triclinic C₁₀H₁₃ClN₆O₃ (space group #2) / r²SCAN + SOC / valence spin splitting: 0.00 meV / valence spin splitting coefficient α: 0.00 eV Å / conduction spin splitting: 0.00 meV / conduction spin splitting coefficient α: 0.00 eV Å
trigonal ZrTlNaCl₆ (space group #163) / r²SCAN + SOC / valence spin splitting: 0.00 meV / valence spin splitting coefficient α: 0.00 eV Å / conduction spin splitting: 0.00 meV / conduction spin splitting coefficient α: 0.00 eV Å
(ClF)(Cl2)2 (space group Cm) / r²SCAN + SOC / valence spin splitting: 0.00 meV / conduction spin splitting: 0.00 meV
triclinic KSbSe₂ (space group #2) / r²SCAN + SOC / valence spin splitting: 0.00 meV / valence spin splitting coefficient α: 0.00 eV Å / conduction spin splitting: 0.00 meV / conduction spin splitting coefficient α: 0.00 eV Å
Ra2PCl (space group R-3m) / r²SCAN + SOC / valence spin splitting: 0.00 meV / valence spin splitting coefficient α: 0.00 eV Å / conduction spin splitting: 0.00 meV / conduction spin splitting coefficient α: 0.00 eV Å
monoclinic AgKRbH₃ (space group #11) / r²SCAN + SOC / valence spin splitting: 0.00 meV / valence spin splitting coefficient α: 0.00 eV Å / conduction spin splitting: 0.00 meV / conduction spin splitting coefficient α: 0.00 eV Å
triclinic C₄H₆N₄O₇ (space group #2) / r²SCAN + SOC / valence spin splitting: 0.00 meV / valence spin splitting coefficient α: 0.00 eV Å / conduction spin splitting: 0.00 meV / conduction spin splitting coefficient α: 0.00 eV Å
orthorhombic PdK₂BrF₃ (space group #38) / r²SCAN + SOC / valence spin splitting: 8 meV / conduction spin splitting: 0.00 meV
monoclinic Cu₂Ba₄O₇ (space group #14) / r²SCAN + SOC / valence spin splitting: 0.00 meV / valence spin splitting coefficient α: 0.00 eV Å / conduction spin splitting: 0.00 meV / conduction spin splitting coefficient α: 0.00 eV Å
tetragonal HgLiRbS₂ (space group #119) / r²SCAN + SOC / valence spin splitting: 0.00 meV / conduction spin splitting: 0.00 meV / conduction spin splitting coefficient α: 0.10 eV Å
monoclinic K₃Rh(C₂O₄)₂Cl₂·4H₂O (space group #12) / r²SCAN + SOC / valence spin splitting: 0.00 meV / valence spin splitting coefficient α: 0.00 eV Å / conduction spin splitting: 0.00 meV / conduction spin splitting coefficient α: 0.00 eV Å
monoclinic CaLiBrCl₂ (space group #11) / r²SCAN + SOC / valence spin splitting: 0.00 meV / valence spin splitting coefficient α: 0.00 eV Å / conduction spin splitting: 0.00 meV / conduction spin splitting coefficient α: 0.00 eV Å
trigonal PtKAtO₆ (space group #149) / r²SCAN + SOC / valence spin splitting: 85 meV / valence spin splitting coefficient α: 0.36 eV Å / conduction spin splitting: 51 meV / conduction spin splitting coefficient α: 0.27 eV Å
tetragonal AgSrSF (space group #129) / r²SCAN + SOC / valence spin splitting: 0.00 meV / valence spin splitting coefficient α: 0.00 eV Å / conduction spin splitting: 0.00 meV / conduction spin splitting coefficient α: 0.00 eV Å
orthorhombic K₂CsBS₃ (space group #59) / r²SCAN + SOC / valence spin splitting: 0.00 meV / valence spin splitting coefficient α: 0.00 eV Å / conduction spin splitting: 0.00 meV / conduction spin splitting coefficient α: 0.00 eV Å
orthorhombic La₃N₂Cl₃ (space group #63) / r²SCAN + SOC / valence spin splitting: 0.00 meV / valence spin splitting coefficient α: 0.00 eV Å / conduction spin splitting: 0.00 meV / conduction spin splitting coefficient α: 0.00 eV Å